* half-Heusler ZrPdGe [F-43m], (110) surface, 4.3 Å film: HISS ionization potential 4.35 eV
* NaAuSe2 [P21/c], (010) surface, 4.2 Å film: HSE06 computed smallest direct gap 2.221 eV
* SiO2 [P1], neutral Si vacancy (site 3 of 3), 48-atom cell, O-rich: PBEsol (remark: doubtful: two programs disagree under PBEsol) formation energy 3.30 eV
* Hf2Ti3CN4 [I4mm], P substituting for N (site 2 of 4), 1 in 20: r²SCAN (remark: doubtful) substitution energy 4.40 eV
* WMo2Cr intermetallic [P4/mmm], (110) surface, 8.7 Å film: MS-PBEl work function 4.59 eV
* Nb7Mo intermetallic [P4/mmm], neutral Mo-on-Nb antisite defect (Mo_{Nb}) (site 2 of 4), 32-atom cell: mBEEF density of states within about 0.4 eV of the Fermi level 1.215 states/eV per atom
* HgIn2PbBr4 [C2/m]: r²SCAN electron effective mass 0.36 m_e
* BaSrMg5Ag5 [Pmmm]: PBEsol formation energy -0.21 eV/atom
* C5 Si2 Ti1 W2 [P3m1], Sb-for-Si substitution (Sb_{Si}) (site 2 of 2), 1 in 8: BLYP density of states within about 0.4 eV of the Fermi level 0.401 states/eV per atom
* ordered Al0.5Ga1.5Se2Te0.5S0.5 [Pm]: r²SCAN volume 28.3 Å³/atom
* VWGe4 [C2/m], (110) surface, 6.1 Å film: r²SCAN mean distance to the nearest neighbour 2.566 Å, distance between the film's outermost nuclei 5.142 Å, shortest distance between two atoms 2.523 Å
* Eu2 I1 P1 [R-3m], (11-20) surface, 8.5 Å film: HSE06 ionization potential 3.44 eV